Calculated properties

CdNiCrO4 [Imma]
functional: DFT-r2SCAN
highest magnetic moment on any atom: 2.17 Bohr magnetons
magnetisation μ$_{0M}$: 0.60 T
magnitude of the spin polarization at the Fermi level: 100 %
E(lowest non-FM order) − E(FM): 9 meV per magnetic atom

BaCo$_{4}$SnO$_{7}$ [No. 216]
functional: r²SCAN+U
magnetic moment: 0.0 μ_B/atom